{"formula": "KBa3RuO6", "sg": "R-3c", "xc": "r2SCAN", "effective mass of holes in the a–b plane [m₀]": 8.9, "hole effective mass along c [m₀]": 16}
{"formula": "Rb2HgAuCl6", "sg": "C2/m", "xc": "r2SCAN+rVV10", "b-axis hole effective mass [m₀]": 1.0, "hole effective mass along c [m₀]": 7.8}